According to PBEsol+DMFT, MnCoSn4 (I422) has a highest long-lived on-site d-electron moment in the paramagnetic (PM) phase of 2.261 μ_B and a maximum instantaneous local moment of a d shell of 2.773 μ_B.
According to PBEsol+DMFT, Co2RhPd12 (C2/m) has a highest long-lived on-site d-electron moment in the paramagnetic (PM) phase of 1.864 μ_B and a maximum instantaneous local moment of a d shell of 2.023 μ_B.